Calculated properties

With r2SCAN+rVV10 shifted to the HSE06 gap, we obtain for zinc fluoroborate [C2/c, No. 15] an E_onset (direct absorption, α = 1/μm) of 9.38 eV, a computed energy difference ΔE (absorption onset minus band gap) of 0.50 eV, an E_onset (direct absorption, α = 10/μm) of 10.11 eV, a 589 nm absorption coefficient due to k-conserving transitions of 0.00 per μm and an ideal PCE at 0.5 μm absorber thickness (direct transitions only) of 0.0 %.
Calculations on C₁₄H₁₉N [P1̄, No. 2] with r2SCAN+rVV10 shifted to the HSE06 gap yield an E_onset (direct absorption, α = 1/μm) of 4.83 eV, a computed energy difference ΔE (absorption onset minus band gap) of 0.03 eV, an E_onset (direct absorption, α = 10/μm) of 5.84 eV, a 589 nm absorption coefficient due to k-conserving transitions of 0.00 per μm and an ideal PCE at 0.5 μm absorber thickness (direct transitions only) of 0.0 %.
With r2SCAN shifted to the HSE06 gap, we obtain for LaTaO4 [Pbca] an E_onset (direct absorption, α = 1/μm) of 4.93 eV, a computed energy difference ΔE (absorption onset minus band gap) of 0.73 eV, an E_onset (direct absorption, α = 10/μm) of 5.17 eV, a 589 nm absorption coefficient due to k-conserving transitions of 0.00 per μm and an ideal PCE at 0.5 μm absorber thickness (direct transitions only) of 0.0 %.
With r2SCAN shifted to the HSE06 gap + spin-orbit coupling, we obtain for Ba2CaUO6 [P21/c] an E_onset (direct absorption, α = 1/μm) of 4.09 eV, a computed energy difference ΔE (absorption onset minus band gap) of 0.27 eV, an E_onset (direct absorption, α = 10/μm) of 5.50 eV, a 589 nm absorption coefficient due to k-conserving transitions of 0.00 per μm and an ideal PCE at 0.5 μm absorber thickness (direct transitions only) of 0.1 %.
With r2SCAN+U shifted to the HSE06 gap, we obtain for Cs₂VH₄F₁₀ [P2₁/c, No. 14] an E_onset (direct absorption, α = 1/μm) of 6.21 eV, a computed energy difference ΔE (absorption onset minus band gap) of 2.65 eV, an E_onset (direct absorption, α = 10/μm) of 6.54 eV, a 589 nm absorption coefficient due to k-conserving transitions of 0.00 per μm and an ideal PCE at 0.5 μm absorber thickness (direct transitions only) of 0.0 %.
With r2SCAN+rVV10 shifted to the HSE06 gap, we obtain for the cesium gold iodide Cs₅AuI₄ [I4/m, No. 87] an E_onset (direct absorption, α = 1/μm) of 4.14 eV, a computed energy difference ΔE (absorption onset minus band gap) of 0.04 eV, an E_onset (direct absorption, α = 10/μm) of 4.14 eV, a 589 nm absorption coefficient due to k-conserving transitions of 0.00 per μm and an ideal PCE at 0.5 μm absorber thickness (direct transitions only) of 0.0 %.
With r2SCAN shifted to the HSE06 gap, we obtain for K4MgF6 [R-3c] an E_onset (direct absorption, α = 1/μm) of 8.41 eV, a computed energy difference ΔE (absorption onset minus band gap) of 0.07 eV, an E_onset (direct absorption, α = 10/μm) of 9.18 eV, a 589 nm absorption coefficient due to k-conserving transitions of 0.00 per μm and an ideal PCE at 0.5 μm absorber thickness (direct transitions only) of 0.0 %.
Calculations on C₆H₁₅ClN₂S [P1̄, No. 2] with r2SCAN+rVV10 shifted to the HSE06 gap yield an E_onset (direct absorption, α = 1/μm) of 4.46 eV, a computed energy difference ΔE (absorption onset minus band gap) of 0.01 eV, an E_onset (direct absorption, α = 10/μm) of 4.82 eV, a 589 nm absorption coefficient due to k-conserving transitions of 0.00 per μm and an ideal PCE at 0.5 μm absorber thickness (direct transitions only) of 0.0 %.
With r2SCAN+rVV10 shifted to the HSE06 gap, we obtain for Cu2HfBr6 [R-3] an E_onset (direct absorption, α = 1/μm) of 3.25 eV, a computed energy difference ΔE (absorption onset minus band gap) of 0.36 eV, an E_onset (direct absorption, α = 10/μm) of 3.39 eV, a 589 nm absorption coefficient due to k-conserving transitions of 0.00 per μm and an ideal PCE at 0.5 μm absorber thickness (direct transitions only) of 2.2 %.
Calculations on Na₂ClF [P4/nmm, No. 129] with r2SCAN shifted to the HSE06 gap yield an E_onset (direct absorption, α = 1/μm) of 6.50 eV, a computed energy difference ΔE (absorption onset minus band gap) of 0.03 eV, an E_onset (direct absorption, α = 10/μm) of 6.98 eV, a 589 nm absorption coefficient due to k-conserving transitions of 0.00 per μm and an ideal PCE at 0.5 μm absorber thickness (direct transitions only) of 0.0 %.
Calculations on NaSmP2S6 [P21/c] with r2SCAN shifted to the HSE06 gap (remark: 4f levels left out) yield an E_onset (direct absorption, α = 1/μm) of 3.91 eV, a computed energy difference ΔE (absorption onset minus band gap) of 0.12 eV, an E_onset (direct absorption, α = 10/μm) of 4.09 eV, a 589 nm absorption coefficient due to k-conserving transitions of 0.00 per μm and an ideal PCE at 0.5 μm absorber thickness (direct transitions only) of 0.1 %.
Calculations on the potassium lithium barium fluoride KLiBaF₄ [Cmcm, No. 63] with r2SCAN shifted to the HSE06 gap yield an E_onset (direct absorption, α = 1/μm) of 9.06 eV, a computed energy difference ΔE (absorption onset minus band gap) of 0.19 eV, an E_onset (direct absorption, α = 10/μm) of 9.78 eV, a 589 nm absorption coefficient due to k-conserving transitions of 0.00 per μm and an ideal PCE at 0.5 μm absorber thickness (direct transitions only) of 0.0 %.
Calculations on the lead tantalum niobium oxide PbTaNbO₆ [P3̄1c, No. 163] with r2SCAN shifted to the HSE06 gap + spin-orbit coupling yield an E_onset (direct absorption, α = 1/μm) of 3.85 eV, a computed energy difference ΔE (absorption onset minus band gap) of 0.51 eV, an E_onset (direct absorption, α = 10/μm) of 4.45 eV, a 589 nm absorption coefficient due to k-conserving transitions of 0.00 per μm and an ideal PCE at 0.5 μm absorber thickness (direct transitions only) of 0.4 %.
With r2SCAN+rVV10 shifted to the HSE06 gap, we obtain for the rubidium strontium beryllium chloride RbSrBeCl₅ [C2/c, No. 15] an E_onset (direct absorption, α = 1/μm) of 6.97 eV, a computed energy difference ΔE (absorption onset minus band gap) of 0.19 eV, an E_onset (direct absorption, α = 10/μm) of 7.59 eV, a 589 nm absorption coefficient due to k-conserving transitions of 0.00 per μm and an ideal PCE at 0.5 μm absorber thickness (direct transitions only) of 0.0 %.
With r2SCAN shifted to the HSE06 gap, we obtain for the potassium magnesium fluoride K₃Mg₂F₇ [I4/mmm, No. 139] an E_onset (direct absorption, α = 1/μm) of 9.22 eV, a computed energy difference ΔE (absorption onset minus band gap) of 0.21 eV, an E_onset (direct absorption, α = 10/μm) of 9.75 eV, a 589 nm absorption coefficient due to k-conserving transitions of 0.00 per μm and an ideal PCE at 0.5 μm absorber thickness (direct transitions only) of 0.0 %.
Calculations on the strontium manganese indium bromide SrMnInBr₅ [C2/c, No. 15] with r2SCAN+U+rVV10 shifted to the HSE06 gap yield an E_onset (direct absorption, α = 1/μm) of 4.34 eV, a computed energy difference ΔE (absorption onset minus band gap) of 0.10 eV, an E_onset (direct absorption, α = 10/μm) of 4.52 eV, a 589 nm absorption coefficient due to k-conserving transitions of 0.00 per μm and an ideal PCE at 0.5 μm absorber thickness (direct transitions only) of 0.0 %.
Calculations on GdNHBr [P63mc] with r2SCAN+rVV10 shifted to the HSE06 gap yield an E_onset (direct absorption, α = 1/μm) of 5.27 eV, a computed energy difference ΔE (absorption onset minus band gap) of 0.09 eV, an E_onset (direct absorption, α = 10/μm) of 5.40 eV, a 589 nm absorption coefficient due to k-conserving transitions of 0.00 per μm and an ideal PCE at 0.5 μm absorber thickness (direct transitions only) of 0.0 %.
With r2SCAN+rVV10 shifted to the HSE06 gap, we obtain for (NH₄)₂Nd₂(CO₃)(C₂O₄)₃·2H₂O [P1̄, No. 2] (remark: 4f levels left out) an E_onset (direct absorption, α = 1/μm) of 5.41 eV, a computed energy difference ΔE (absorption onset minus band gap) of 0.35 eV, an E_onset (direct absorption, α = 10/μm) of 6.27 eV, a 589 nm absorption coefficient due to k-conserving transitions of 0.00 per μm and an ideal PCE at 0.5 μm absorber thickness (direct transitions only) of 0.0 %.
Calculations on the barium gallium hydride BaGaH₅ [P2₁, No. 4] with r2SCAN shifted to the HSE06 gap yield an E_onset (direct absorption, α = 1/μm) of 4.55 eV, a computed energy difference ΔE (absorption onset minus band gap) of 0.38 eV, an E_onset (direct absorption, α = 10/μm) of 4.99 eV, a 589 nm absorption coefficient due to k-conserving transitions of 0.00 per μm and an ideal PCE at 0.5 μm absorber thickness (direct transitions only) of 0.0 %.
Calculations on C12H9CoO4 [C2/c] with r2SCAN+rVV10 shifted to the HSE06 gap yield an E_onset (direct absorption, α = 1/μm) of 4.20 eV, a computed energy difference ΔE (absorption onset minus band gap) of 0.10 eV, an E_onset (direct absorption, α = 10/μm) of 4.75 eV, a 589 nm absorption coefficient due to k-conserving transitions of 0.00 per μm and an ideal PCE at 0.5 μm absorber thickness (direct transitions only) of 0.0 %.
Calculations on C₁₄H₁₀N₂Se [C2/c, No. 15] with r2SCAN+rVV10 shifted to the HSE06 gap yield an E_onset (direct absorption, α = 1/μm) of 3.62 eV, a computed energy difference ΔE (absorption onset minus band gap) of 0.05 eV, an E_onset (direct absorption, α = 10/μm) of 3.64 eV, a 589 nm absorption coefficient due to k-conserving transitions of 0.00 per μm and an ideal PCE at 0.5 μm absorber thickness (direct transitions only) of 0.8 %.
With r2SCAN shifted to the HSE06 gap, we obtain for GaAl₂(PO₄)₃ [C2, No. 5] an E_onset (direct absorption, α = 1/μm) of 8.04 eV, a computed energy difference ΔE (absorption onset minus band gap) of 0.83 eV, an E_onset (direct absorption, α = 10/μm) of 8.71 eV, a 589 nm absorption coefficient due to k-conserving transitions of 0.00 per μm and an ideal PCE at 0.5 μm absorber thickness (direct transitions only) of 0.0 %.
With r2SCAN+rVV10 shifted to the HSE06 gap, we obtain for C14H15FO3S [P-1] an E_onset (direct absorption, α = 1/μm) of 4.40 eV, a computed energy difference ΔE (absorption onset minus band gap) of 0.04 eV, an E_onset (direct absorption, α = 10/μm) of 4.41 eV, a 589 nm absorption coefficient due to k-conserving transitions of 0.00 per μm and an ideal PCE at 0.5 μm absorber thickness (direct transitions only) of 0.0 %.
Calculations on K4AuHCl2 [P2/m] with r2SCAN+rVV10 shifted to the HSE06 gap yield an E_onset (direct absorption, α = 1/μm) of 3.67 eV, a computed energy difference ΔE (absorption onset minus band gap) of 0.14 eV, an E_onset (direct absorption, α = 10/μm) of 4.12 eV, a 589 nm absorption coefficient due to k-conserving transitions of 0.00 per μm and an ideal PCE at 0.5 μm absorber thickness (direct transitions only) of 0.7 %.
With r2SCAN shifted to the HSE06 gap, we obtain for ZnIn2TiO6 [R3] an E_onset (direct absorption, α = 1/μm) of 4.21 eV, a computed energy difference ΔE (absorption onset minus band gap) of 0.21 eV, an E_onset (direct absorption, α = 10/μm) of 4.72 eV, a 589 nm absorption coefficient due to k-conserving transitions of 0.00 per μm and an ideal PCE at 0.5 μm absorber thickness (direct transitions only) of 0.0 %.
With r2SCAN+rVV10 shifted to the HSE06 gap, we obtain for C₈H₆BCl₂N [P1̄, No. 2] an E_onset (direct absorption, α = 1/μm) of 3.79 eV, a computed energy difference ΔE (absorption onset minus band gap) of 0.00 eV, an E_onset (direct absorption, α = 10/μm) of 3.82 eV, a 589 nm absorption coefficient due to k-conserving transitions of 0.00 per μm and an ideal PCE at 0.5 μm absorber thickness (direct transitions only) of 0.3 %.
With r2SCAN+rVV10 shifted to the HSE06 gap, we obtain for CsKB₂Br₈ [P3̄, No. 147] an E_onset (direct absorption, α = 1/μm) of 6.21 eV, a computed energy difference ΔE (absorption onset minus band gap) of 0.15 eV, an E_onset (direct absorption, α = 10/μm) of 6.34 eV, a 589 nm absorption coefficient due to k-conserving transitions of 0.00 per μm and an ideal PCE at 0.5 μm absorber thickness (direct transitions only) of 0.0 %.
Calculations on thallium(I) thiocyanate [Pbcm, No. 57] with r2SCAN shifted to the HSE06 gap yield an E_onset (direct absorption, α = 1/μm) of 3.18 eV, a computed energy difference ΔE (absorption onset minus band gap) of 0.50 eV, an E_onset (direct absorption, α = 10/μm) of 3.84 eV, a 589 nm absorption coefficient due to k-conserving transitions of 0.00 per μm and an ideal PCE at 0.5 μm absorber thickness (direct transitions only) of 2.3 %.
With r2SCAN shifted to the HSE06 gap, we obtain for the rubidium lithium iridium hydride Rb₂LiIrH₆ [P3̄m1, No. 164] an E_onset (direct absorption, α = 1/μm) of 4.98 eV, a computed energy difference ΔE (absorption onset minus band gap) of 0.23 eV, an E_onset (direct absorption, α = 10/μm) of 5.94 eV, a 589 nm absorption coefficient due to k-conserving transitions of 0.00 per μm and an ideal PCE at 0.5 μm absorber thickness (direct transitions only) of 0.0 %.
Calculations on CaGeO₂(OH)₂ [Cc, No. 9] with r2SCAN shifted to the HSE06 gap yield an E_onset (direct absorption, α = 1/μm) of 6.05 eV, a computed energy difference ΔE (absorption onset minus band gap) of 0.23 eV, an E_onset (direct absorption, α = 10/μm) of 6.81 eV, a 589 nm absorption coefficient due to k-conserving transitions of 0.00 per μm and an ideal PCE at 0.5 μm absorber thickness (direct transitions only) of 0.0 %.
With r2SCAN+rVV10 shifted to the HSE06 gap, we obtain for C₁₇H₁₅NO₂S [P1̄, No. 2] an E_onset (direct absorption, α = 1/μm) of 3.78 eV, a computed energy difference ΔE (absorption onset minus band gap) of 0.08 eV, an E_onset (direct absorption, α = 10/μm) of 4.55 eV, a 589 nm absorption coefficient due to k-conserving transitions of 0.00 per μm and an ideal PCE at 0.5 μm absorber thickness (direct transitions only) of 0.3 %.
With r2SCAN+rVV10 shifted to the HSE06 gap, we obtain for MgAl2Cl8 [C2/c] an E_onset (direct absorption, α = 1/μm) of 6.80 eV, a computed energy difference ΔE (absorption onset minus band gap) of 0.18 eV, an E_onset (direct absorption, α = 10/μm) of 7.67 eV, a 589 nm absorption coefficient due to k-conserving transitions of 0.00 per μm and an ideal PCE at 0.5 μm absorber thickness (direct transitions only) of 0.0 %.